DFT results

Formula  Symmetry  Method  Bulk modulus [GPa]
ZnPt3O7  Pnma  r2SCAN+U  141
ordered GaSb0.75As0.25  I-42m  r2SCAN meta-GGA  57
GeVO4F  P21/m  r2SCAN+rVV10  77
NbCoB4  Cmmm  DFT (PBEsol)  292
RhVO4  C2/m  r2SCAN+U  179
Li4ZnGa2  R-3m  r2SCAN meta-GGA  43
LaPr6Pd  P-6m2  r2SCAN meta-GGA  29
RbErMgBr6  P312  r2SCAN+rVV10  16
NaMgSb  P4/nmm  r2SCAN+rVV10  30
Nd2BiO2  I4/mmm  r2SCAN+rVV10  72
TaV7O  I-4m2  DFT (PBEsol)  218
Ca2La(O2)2F3  Cmcm  r2SCAN meta-GGA  96